First-principles data

Na3Li5Se4 [P-43m] by DFT-PBE => hole mass (harmonic mean over directions) 0.703 m_e, shear modulus (Hill average) 10.18 GPa, Young's modulus (Hill average) 27.34 GPa, highest zone-centre vibration of the computed cell 360.3 cm⁻¹, Poisson's ratio (Hill average) 0.343, longitudinal speed of sound in a polycrystal 3.979 km/s
TiSi, (110) film, about 7 Å thick, with Ge for the outermost Si by PW91 => density of states within about 0.2 eV of the Fermi level 0.852 states/eV per atom